Simulation summary

| crystal | space group | method | quadrupole coupling size (Ga) [MHz] | highest NQR line (Ga) [MHz] |
|---|---|---|---|---|
| Cu2IrGa | P4/mmm, tetragonal | r²SCAN | 29.8 | 14.9 |